| Formula | System | Functional | Remark | C_Q(⁷¹Ga) [MHz] | EFG tensor asymmetry |
|---|---|---|---|---|---|
| amorphous mixed oxide of indium, gallium and zinc in the atomic proportions 1:2:1 | Ga atom (bonded to 4 O at 1.80 to 1.86 Å), melt-quench model no. 2, without defects | r2SCAN meta-GGA | such values missed their lab check; a learned potential made the glass | -12.3 | 0.85 |